Computed values

monoclinic HfO2 in P21/c, S on O's site, threefold O site, neutral, S relaxed off the site by DFT-HSE06 -> shortest S–Hf distance among the neighbors of S and of its initial site 2.36 angstrom, S–Hf stretching force constant for the nearest Hf among the neighbors of S and of its initial site 12.3 eV/Å², S–Hf distance for the 2nd nearest Hf atom among the neighbors of S and of its initial site 2.37 angstrom, S–Hf stretching force constant for the 2nd nearest Hf atom among the neighbors of S and of its initial site 10.9 eV/Å², S–Hf distance for the 3rd nearest Hf atom among the neighbors of S and of its initial site 2.54 angstrom, stretching constant k(S–Hf) for the 3rd nearest Hf among atoms neighboring S or its starting site 5.1 eV/Å²